First-principles data

With LAK, we obtain for ordered Mg0.5Cd0.5B2 (Pmmm) (remark: doubtful: it includes the strain energy of another functional's geometry) an enthalpy of mixing ΔH_mix from the P6/mmm end members MgB2 and CdB2 of 29.45 meV/atom.